DFT-PBEsol run on monoclinic Pt3Si(110), 9.1 Å thick finished: near-Fermi-level density of states (DOS, window half-width ≈ 0.2 eV) = 0.653 states/eV per atom
DFT (LDA) run on Hf2CuGa(110) (No. 225), 9.2 Å thick finished: near-Fermi-level density of states (DOS, window half-width ≈ 0.2 eV) = 0.916 states/eV per atom
DFT-r2SCAN run on CrCo5(100) (No. 12), 7.3 Å thick finished: near-Fermi-level density of states (DOS, window half-width ≈ 0.2 eV) = 1.035 states/eV per atom, spin polarization P close to the Fermi level = -40.40 %, largest local spin magnetic moment μ_spin = 1.883 μB
DFT-HSE06 run on Ru4FeGa5(110) (No. 123), 8.4 Å thick finished: near-Fermi-level density of states (DOS, window half-width ≈ 0.2 eV) = 0.381 states/eV per atom, spin polarization P close to the Fermi level = -12.96 %, largest local spin magnetic moment μ_spin = 3.051 μB
TASK run on MgGa5(110) (No. 12), 11.0 Å thick (remark: doubtful) finished: near-Fermi-level density of states (DOS, window half-width ≈ 0.2 eV) = 0.306 states/eV per atom
optB88-vdW run on Rh5Pt3(110) (No. 123), 5.7 Å thick (remark: doubtful) finished: near-Fermi-level density of states (DOS, window half-width ≈ 0.2 eV) = 1.632 states/eV per atom
DFT-HSE06 run on TiTa (Cmmm), (100) surface, 6.9 Å film (remark: doubtful: the cells may differ in a second way, such as a distortion that only some of them made, so their differences needn't come from the stated change) finished: near-Fermi-level density of states (DOS, window half-width ≈ 0.2 eV) = 1.338 states/eV per atom
DFT-HSE06 run on SrPd2GaSi(100) (No. 129), 8.6 Å thick (remark: doubtful) finished: near-Fermi-level density of states (DOS, window half-width ≈ 0.2 eV) = 0.491 states/eV per atom
DFT (LDA) run on CoSe2(100) (No. 12), 8.8 Å thick finished: near-Fermi-level density of states (DOS, window half-width ≈ 0.2 eV) = 0.698 states/eV per atom
DFT-PBEsol run on MgCuZn2Se4 (No. 121) finished: near-Fermi-level density of states (DOS, window half-width ≈ 0.2 eV) = 0.614 states/eV per atom, isotropic shear modulus μ (Hill approximation) = 14.21 GPa, polycrystalline Young's modulus (Hill) = 39.60 GPa, elastic stiffness coefficient c11 = 69.86 GPa, elastic stiffness coefficient c12 = 57.55 GPa, elastic stiffness coefficient c13 = 56.22 GPa
HSE12s run on V2CGe (No. 160) finished: near-Fermi-level density of states (DOS, window half-width ≈ 0.2 eV) = 0.410 states/eV per atom, mean Fermi speed = 2.817 10⁵ m/s
DFT-PBEsol run on La2AgIn3 (P3m1), (11-20) surface, 7.3 Å film finished: near-Fermi-level density of states (DOS, window half-width ≈ 0.2 eV) = 0.968 states/eV per atom